First-principles data

Crystal  Space group  System  Functional  Computed band gap [eV]
Na2CdBr4 (sodium cadmium bromide)  Cmmm, No. 65  -2.25% axial strain in the [001] direction  r²SCAN  3.8